{"formula": "tetragonal HfRuNiSi2 (hafnium ruthenium nickel silicide)", "sg": "I-4m2, no. 119", "xc": "revPBE", "formation energy [eV atom⁻¹]": -0.69}